First-principles data

With r2SCAN, we obtain for a boron-for-indium substitution in hexagonal indium mononitride (remark: this charge state isn't settled) a distance from the B atom to its nearest neighbour, N (charge +4) of 1.46 Å, a displacement of the B atom from the lattice site (charge +4) of 0.71 Å, a distance from the B atom to its nearest neighbour, N (charge +1) of 1.52 Å and a displacement of the B atom from the lattice site (charge +1) of 0.58 Å.
Calculations on interstitial B in InAl7N8 (Cm) (an ordered alloy) with DD-RSH-CAM yield a distance from the B atom to its nearest neighbour, N (charge +3) of 1.46 Å, a distance from the B atom to its nearest neighbour, N (charge +2) of 1.55 Å, a distance from the B atom to its nearest neighbour, N (charge +1) of 1.61 Å, a distance from the B atom to its nearest neighbour, N (charge 0) of 1.34 Å and a distance from the B atom to its nearest neighbour, N (charge -1) of 1.41 Å.